{"formula": "Y₂C/diamond(110) stack", "xc": "r²SCAN with HSE06 band edges", "remark": "this method failed its lab check", "φBn [eV]": 4.04, "φBp [eV]": 1.25}